First-principles data

Ta3Ru2P2 in I4/mmm, treated as non-magnetic
functional: r2SCAN meta-GGA
cell volume per atom: 15.2 Å^3/atom

Ba15Cu8HgW8O48 in Pmm2
functional: a learned potential, on a structure that the potential relaxed and DFT didn't
MLIP-relaxed volume (no DFT relaxation): 13.20 Å^3/atom
MLIP formation energy (MLIP-relaxed structure, no DFT relaxation): -2.447 eV per atom
ΔE_MLIP vs. competing phases (MLIP-relaxed, not DFT-relaxed): 22 meV/atom

Cu2NiAlS4 in I-4
functional: r2SCAN meta-GGA
total magnetic moment per atom: 0.00 μB per atom

Mg3Se2S in P63/mmc
functional: r2SCAN meta-GGA
density: 3.71 g/cm3
energy relative to competing phases: 38 meV/atom
atomisation energy per atom: 3.69 eV per atom

Ti7MoN8 in Amm2
functional: r2SCAN meta-GGA
cell volume per atom: 9.6 Å^3/atom

Ba7Ta8O24 in P-3m1
functional: r2SCAN meta-GGA
total magnetic moment per atom: 0.00 μB per atom

KBaBiSnO6 in F-43m
functional: r2SCAN meta-GGA
bulk modulus B_0: 128 GPa

NiCu4Ge in P21/m
functional: r2SCAN meta-GGA
modulus of elasticity in shear: 56 GPa
E-modulus: 151 GPa

Sc2ZrTa2C4 in R-3m, interstitial He
functional: r2SCAN meta-GGA
single-atom helium binding energy in the host: -1.83 eV
ΔV on adding one He atom: 4.7 Å³
change in total magnetic moment of the cell on adding one He atom: 0.00 μB

Zr3GaBiN2 in Imm2
functional: r2SCAN meta-GGA
total magnetic moment per atom: 0.00 μB per atom

TiTaAl2 in P4/mmm
functional: r2SCAN, from the Fermi surface
average unscreened plasma frequency: 5.59 eV

La4RhTe3 in P2/c
functional: r2SCAN+rVV10
density: 6.62 g/cm3
energy relative to competing phases: 31 meV/atom
atomisation energy per atom: 5.33 eV per atom
electronic DOS g(E_F): 0.58 per eV per atom